First-principles data

Pt2FeNi2Si2 in C2/m, spins parallel by DFT-PBEsol -> largest atomic spin magnetic moment 1.815 Bohr magnetons, DOS within ~0.4 eV of E_F 0.759 states/eV per atom, near-E_F spin polarization -33.68 %
rhombohedral Zr2AlB in R-3m by MACE-MPA-0 (machine-learned potential) -> lowest zone-center optical phonon frequency (negative if imaginary) 134.5 cm⁻¹
tetragonal TaV2Mo2Si10 in I4/mmm by DFT-PBEsol -> ΔH_f -0.55 eV per atom
hexagonal Ni7Ge in P-6m2, +2.4% isotropic strain within the (0001) plane by hybrid DFT (HSE06) (remark: doubtful: the cell isn't fully relaxed) -> volume per atom 12.0 Å³ per atom
Fe6GaTl in P4/mmm, +1.5% biaxial strain in the (001) plane by DFT (LDA) -> DOS within ~0.2 eV of E_F 0.569 states/eV per atom, near-E_F spin polarization -21.97 %, largest atomic spin magnetic moment 2.446 Bohr magnetons, E_MCA (positive: easy axis, negative: easy plane) 0.031 meV/atom, uniaxial magnetocrystalline anisotropy constant K_u (positive for easy axis) 0.405 MJ/m³, orbital magnetic moment μ_L of the most magnetic species 0.071 Bohr magnetons
tetragonal Zr4RuAu in P4/mmm by mBEEF -> DOS within ~0.2 eV of E_F 0.569 states/eV per atom
tetragonal FeNi3Pt4 in I4/mmm by DFT-PBEsol -> density 16.16 g/cm³, mean nearest-neighbour distance 2.617 Å, lattice constant a 5.375 Å, c-axis length 7.200 Å, Fe-site bond length averaged over the 12 nearest neighbours 2.641 Å
monoclinic Zr4FeNiBi2 in Pm by MACE-MPA-0 (machine-learned potential) -> ΔH_f -0.28 eV per atom